Calculated properties

With DD-PBE0 on HSE06 geometries, we obtain for Fe_Si in alpha-quartz SiO2 (space group P3221) (charge -2, spin 2, about C2 symmetry, nucleus: Si with 4 O at 1.56 to 1.65 Å, 3.11 Å from the atom with the most spin, mean of 2 alike) a spin-up minus spin-down electron count in the atom's Voronoi cell of 0.006 electrons.

With r2SCAN+rVV10, we obtain for SiH4 adsorbed on fluorinated rutile TiO2(110), with 5.2 terminal F and 5.2 bridging F per nm² (coverage 0.87 per nm², intact) (remark: the surface is metastable, as it has a lower form; at best metastable, as a reacted form is lower in r2SCAN+rVV10) a net Bader charge of the adsorbate of 0.02 e and an adsorbate-induced shift of the vacuum level of -0.03 eV.

With r2SCAN+rVV10, we obtain for BMe3 adsorbed on β-Si3N4(0001) with 6.0 NH2 and 6.0 NH per nm² (coverage 0.67 per nm², intact) a net Bader charge of the adsorbate of -0.08 e and an adsorbate-induced shift of the vacuum level of 0.89 eV.

With PBE0-D3(BJ)/SMD//B3LYP-D4 with 12 explicit outer waters, we obtain for the formation of [Au(CH4N2S)2]⁺ from [Au(CH4N2S)(H2O)]⁺ and CH4N2S in aqueous solution with release of H2O (ligand, in any protonation state: thiourea) (remark: the same calculation in ωB97M-V/SMD missed its lab check; the method's mean absolute error on like measurements is 2.2 log units; a structure keeps a stray imaginary mode) a common logarithm of the equilibrium binding constant at 25 °C of 11.9.

With r2SCAN, we obtain for the antiphase boundary with (110) as its boundary plane in CoAl (space group Pm-3m) (with a shift of 1/2[1-11], after sliding sideways from the ideal structure, under 2% tensile biaxial strain in the plane) (remark: rough) an expansion normal to the fault plane of 0.17 Å.

With r2SCAN-D4//ωB97X-D3(BJ), we obtain for the gas-phase dipolar dissociation e⁻ + CF3CH2CH3 → CF3CH2⁻ + CH3⁺ + e⁻ (parent molecule: 1,1,1-trifluoropropane) (remark: not checked against measurements) a thermodynamic energy threshold E_thr at 0 K of 12.45 eV.

With rev-vdW-DF2, we obtain for Ti(CH3)2Cl2* + H* → Ti(CH3)Cl2* + CH4* on γ-TiAl(110) (Al termination) a Ti-C bond length in the transition state (breaking bond) of 2.26 Å, a C-H bond length in the transition state (forming bond) of 1.57 Å, a TS imaginary mode frequency with a frozen slab (absolute value) of 1138 1/cm, a q_Bader(ads) at the TS of -1.68 e and a zero-point vibrational energy correction to the forward reaction barrier of -0.04 eV.

Calculations on an O atom (bonded to 3 In; to 3 In and 1 Ga without the defect; 2.88 Å from the defect) at an O vacancy holding one H (charge +1; as H on metal; the missing O was bonded to 2 In and 2 Zn; nearest metals In at 2.1 Å, In at 2.3 Å, Zn at 2.5 Å, Zn at 3.1 Å and In at 3.7 Å) in amorphous InGaZnO_x (In/Ga/Zn molar ratio 2/1/2) with LAK on r2SCAN geometries (remark: such values missed their lab check; a learned potential made the glass; the sign means little, as η is near 1) yield a ¹⁷O quadrupole coupling constant (C_Q) of 3.18 MHz.

With r2SCAN+rVV10, we obtain for Mg-Si co-doped wurtzite AlN with 16.7% Mg and 16.7% Si on the cation sites ((0001) film at -1% biaxial strain, one quasi-random Al32Mg8Si8N48 cell) (remark: not checked against measurements) a unit-cell dimension a of 3.085 Å and a lattice constant c of 5.012 Å.

Calculations on AlH3F* → AlH3* + F* on the Al-terminated Al3Ta(110) surface with optB88-vdW//rev-vdW-DF2 (remark: the same calculation in rev-vdW-DF2 missed its lab check; only an estimate, as no saddle converged) yield an activation energy (Ea) relative to the adsorbed reactant state of 0.18 eV.

With r2SCAN, we obtain for an O atom (of a hydroxyl; neighbours In at 2.13 Å (which has 5 O), In at 2.14 Å (6 O); H at 0.965 Å; 0.96 Å from the defect) at interstitial H (charge +1; as a hydroxyl; nearest metals In at 2.6 Å, In at 2.7 Å, Zn at 3.0 Å, Zn at 3.6 Å and Zn at 3.8 Å) in amorphous InGaZnO4 of low density (4.75 g/cm³) (remark: not checked against measurements; a learned potential made the glass; without the cell's charged background, about 0.2 eV higher per unit of positive charge; with the core hole its sign may differ) a ΔEB(O 1s, initial state) with respect to the pristine-film O average of 1.13 eV and an initial-state O 1s core-level shift (CLS) from the same atom's binding energy in the pristine structure of 1.16 eV.

With PBEsol, we obtain for Cu3Au-type ScPt3 (r2SCAN structure) a ρ₀ × λ, isotropic constant electron mean free path of 10.3 ×10⁻¹⁶ Ω m².